Simulation summary

Crystal & Space group & System & Theory & Surface energy [J/m²] \\
\hline
MoGe2 & Pnma & (101) surface & RPBE & 1.49 \\
hexagonal ZrIrAl(0001) surface & P$\bar{6}$2m & - & DFT-r2SCAN & 2.01 \\